Simulation summary

Rb2TeO3 [P321], -1.5% biaxial strain in the (0001) plane; r²SCAN+SOC; computed Eg^dir: 4.066 eV
AgAlO₂ [Pna2₁]; HSE06 hybrid DFT; computed Eg^dir: 2.647 eV